Calculated properties

Task: estimate the PBE0-D3(BJ)//ωB97X-D3(BJ) result for the gas-phase dissociative ionization e⁻ + InMe(NHtBu) → InMe + NHtBu⁺ (rearranged) + 2 e⁻ (remark: not checked against measurements).
Answer: 0 K thermochemical threshold energy 6.29 eV

Q: What does non-spin-polarized r2SCAN+rVV10//rev-vdW-DF2 give for the reaction Al(CH3)2ClI* → Al(CH3)2I* + Cl* on Al3Sc(111) (remark: the same calculation in rev-vdW-DF2 missed its lab check; these minima needn't be the lowest)?
A: The forward reaction barrier relative to the local minimum directly before the TS is 0.329 eV and the activation energy for the back reaction from the local minimum just after the saddle point is 0.464 eV.

Task: estimate the RPBE result for the CsCl-type IrAl(110) / Si-terminated fluorite NiSi2(111) junction (listed from the bottom up, strained by up to 1.6%, each crystal's close-packed rows turned from the last one's by 9°) (remark: the same calculation in r2SCAN missed its lab check; an idealized interface).
Answer: work of adhesion W$_{ad}$ of the IrAl (lower)/NiSi$_2$ (upper) interface 1.82 J/m²

Q: What does r2SCAN+rVV10//rev-vdW-DF2 give for decomposition of surface-bound Mo(CH$_3$C(O)CC(CH$_3$)O) to adsorbed Mo and adsorbed CH$_3$C(O)CC(CH$_3$)O on molybdenum (110) (remark: this method puts whole depositions too far uphill)?
A: The reaction energy for separately adsorbed reactants and products is -0.32 eV.